Task: estimate the r²SCAN + T-matrix and Boltzmann transport result for a Bi_Si center in 4H-SiC (4H polytype, hexagonal (h) Si site, charge +1, no free-carrier scattering, 1e20 defects/cm³, averaged over directions) (remark: this method missed its lab check on dopants that give free carriers).
Answer: lattice thermal conductivity κL at 300 K in the mass-only approximation for defect scattering 134 W/m·K